According to ωB97X-D3(BJ), gaseous LiF (name: lithium fluoride) has a Li-F internuclear distance of 1.569 Å.